Computed values

## an extra Rh atom in amorphous As2Se3, charge 0, mean over cells' lowest sites
r2SCAN results
remark: this method missed its lab check; a learned potential made the glass; the guest binds to a flaw of the glass in some cells
dNN of Rh: 2.36 angstrom

## extra Rh atom in amorphous SiO₂ with one OH group per six Si, charge state +1, ground-state site in each structural model, averaged over models
r2SCAN results
remark: this method missed its lab check; the glass is a bond-switching model
dNN of Rh: 2.28 angstrom

## Rh atom inserted into amorphous Na₂Si₂O₅, charge state 0, ground-state site in each structural model, averaged over models
r2SCAN results
remark: this method missed its lab check; a learned potential made the glass
dNN of Rh: 2.08 angstrom